Calculated properties

| Formula | Functional | Shortest B–Mo bond length between adsorbate and surface [Å] | Shortest O–Mo bond length between adsorbate and surface [Å] | B-O bond length of the adsorbed species [Å] |
|---|---|---|---|---|
| adsorbed BO on Mo(110) | rev-vdW-DF2 | 2.11 | 2.25 | 1.33 |